Computed values

Calculations on an In atom (bonded to 6 O at 2.09 to 2.22 Å) in amorphous In-Ga-Zn oxide (In:Ga:Zn = 3:1:2) (defect-free, quenched sample 2) with HSE06 on r²SCAN geometries (remark: such values missed their lab check, which had only other elements; a learned potential made the glass) yield a ¹¹⁵In quadrupolar coupling constant C_Q of -152 MHz.